Computed values

Crystal  Case  Method  Remark  Quadrupole coupling constant C_Q of ¹¹⁵In [MHz]
amorphous oxide of In and Zn in the atomic ratio 2:1  In atom (bonded to 5 O and 1 H; to 6 O without the defect; 1.94 Å from the defect) at an O vacancy holding two H (charge +2; as one H on metal and a hydroxyl; the missing O was bonded to 4 In; nearest metals In at 1.9 Å, In at 2.0 Å, In at 2.4 Å, In at 2.6 Å and In at 3.3 Å)  HSE06 on r2SCAN geometries  such values missed their lab check, which had only other elements; a learned potential made the glass; includes a lasting rearrangement of the glass  -224
amorphous oxide of In and Zn in the atomic ratio 5:1  In atom (bonded to 6 O at 2.07 to 2.36 Å), defect-free quenched configuration #4  LAK on r2SCAN geometries  such values missed their lab check, which had only other elements; a learned potential made the glass  -234
amorphous oxide of In and Ga in the atomic ratio 3:1  In atom (bonded to 6 O; 3.12 Å from the defect) at interstitial H (charge +1; as a hydroxyl; nearest metals Ga at 2.4 Å, In at 2.6 Å, In at 2.7 Å, In at 2.8 Å and In at 3.1 Å)  HSE06 on r2SCAN geometries  such values missed their lab check, which had only other elements; a learned potential made the glass  -218